Computed values

Hf$_{6}$GaSb$_{2}$ in P$\bar{6}$2m | DFT-PBEsol | mean surface energy of the equilibrium morphology: 1.86 J/m2 | percentage area of the main crystallographic form in the equilibrium habit: 42.6 % | flatness of the Wulff construction: 1 | elongation of the Wulff shape: 1.06 | sphericity of the equilibrium crystal shape: 0.96 | formation energy of a 5 nm nanoparticle: -0.245 eV/atom
InSn$_{2}$Te$_{3}$ in P$\bar{3}$m1, face: (0 0 1) | DFT-r2SCAN | mean surface energy of the equilibrium morphology: 0.21 J/m2 | percentage area of the main crystallographic form in the equilibrium habit: 55 % | flatness of the Wulff construction: 1.1 | elongation of the Wulff shape: 1 | sphericity of the equilibrium crystal shape: 0.92 | formation energy of a 5 nm nanoparticle: -0.238 eV/atom